First-principles data

Q: What does DFT-r2SCAN give for ZnTeO4 (C2/c) (at 600 K)?
A: The frequency below which heat is carried in 100 nm grains (50%) is 68 cm-1 and the frequency below which heat is carried in 100 nm grains (90%) is 291 cm-1.

Task: estimate the DFT-r2SCAN result for AgBa2NaO4 (P4/mmm) (temperature: 300 K).
Answer: frequency below which heat is carried in 100 nm grains (50%) 78 cm-1 and frequency below which heat is carried in 100 nm grains (90%) 278 cm-1

Task: estimate the DFT-r2SCAN result for AgInS4Zr (Imma) (temperature: 300 K).
Answer: frequency below which heat is carried in 100 nm grains (50%) 40 cm-1 and frequency below which heat is carried in 100 nm grains (90%) 177 cm-1

Q: What does r2SCAN+rVV10 give for GeSSe (Pmm2) (temperature: 600 K)?
A: The frequency below which heat is carried in 100 nm grains (50%) is 72 cm-1 and the frequency below which heat is carried in 100 nm grains (90%) is 141 cm-1.

Q: What does DFT-r2SCAN give for IrAsS (Pca21) (at 600 K)?
A: The frequency below which heat is carried in 100 nm grains (50%) is 95 cm-1 and the frequency below which heat is carried in 100 nm grains (90%) is 153 cm-1.

Task: estimate the r2SCAN+rVV10 result for Bi2SnTe4 (R-3m) (temperature: 300 K).
Answer: frequency below which heat is carried in 100 nm grains (50%) 34 cm-1 and frequency below which heat is carried in 100 nm grains (90%) 97 cm-1

Q: What does DFT-r2SCAN give for ilmenite sodium bismuthate (temperature: 300 K)?
A: The frequency below which heat is carried in 100 nm grains (50%) is 61 cm-1 and the frequency below which heat is carried in 100 nm grains (90%) is 180 cm-1.

Q: What does DFT-r2SCAN give for Al2GeN4Zn (I-42m) (temperature: 300 K)?
A: The frequency below which heat is carried in 100 nm grains (50%) is 146 cm-1 and the frequency below which heat is carried in 100 nm grains (90%) is 335 cm-1.